Crystal & System & Theory & Remark & Result \\
\hline
α-cristobalite SiO2(101) with 4.9 single silanols per nm² & band of the Si-O stretch of OH bonded to Hf and Si (one mode per cell) at the reacting site before the step O-HfI3* + NH3 → O-HfI2(NH2)* + HI (earlier: HfI4 binds at O-H and loses I as HI), 1.6 nm² cell & r2SCAN+rVV10 & such values missed their lab check in r2SCAN+rVV10; less sure, as it couples to atoms that were held & ν̃_harm 817 cm^-1; harmonic frequency of the deuterated isotopologue (D replacing H) 803 cm^-1 \\
Si(111) with adsorbed H covering the rest of the surface & band of the antisymmetric Si-Cl stretch of Cl bonded to Si (one mode per cell) at the reacting site after the step SiHCl3(g) → SiHCl2* + Cl* (at two neighbouring top atoms (bare Si and bare Si)), supercell cross-section 1.2 nm² & rev-vdW-DF2 & the product may have lower forms & ν̃_harm 542 cm^-1 \\
bixbyite Y$_2$O$_3$ & N-Ge pair (N$_{\mathrm{O}}$–Ge$_{\mathrm{Y}}$), charge -2, C1 symmetry, local vibrational mode: the only one, mainly a stretch of Ge-N & RPBE at r2SCAN's lattice & its lab check passed, but had no case like this & ν$_{harm}$ 665 cm^-1 \\
bixbyite Sc$_2$O$_3$ & H-vacancy pair (H$_{\mathrm{i}}$–V$_{\mathrm{O}}$), charge 0, C1 symmetry, local vibrational mode: the 2nd highest of 2 & PBEsol at r2SCAN's lattice & the H fills the vacancy & ν$_{harm}$ 965 cm^-1 \\